First-principles data

| Crystal | Symmetry | Method | Remark | net spin moment [μB per atom] |
|---|---|---|---|---|
| trigonal Re₃C | P-3m1 | r2SCAN meta-GGA | - | 0.0 |
| tetragonal AlCuLi₄S₄ | I-42m | DFT (PBE) | - | 0.0 |
| triclinic WMnTbO₆ | P1 | r2SCAN+U | 4f moments left out | 0.0 |
| orthorhombic UPtTe | Imm2 | DFT (PBE) | - | 0.9 |
| cubic SnCs₂GeI₆ | Fm-3m | r2SCAN+rVV10 | - | 0.0 |
| tetragonal MnSrSi₂O₆ | I4/m | r2SCAN+U | - | 0.0 |
| orthorhombic Au₇K₂Rb | Cmmm | r2SCAN meta-GGA | - | 0.0 |
| tetragonal NaKO | P4/nmm | r2SCANh | - | 0.0 |